Simulation summary

Y₄In₃GaO₁₂ in P1̄, #2 by r²SCAN → volume 12.5 Å3/atom
Ba₂SnTiO₆ in Fm3̄m, #225, -1.5% uniaxial strain along [110] by r²SCAN → volume 13.3 Å3/atom
Sn₂Cd₃Se₂Te₃ in C2/m, #12 by PET-OMAD-S (machine-learned potential) → volume 26.6 Å3/atom
HgCd₄S₂Te₃ in R3m, #160 by Stillinger-Weber (force field) → volume 30.0 Å3/atom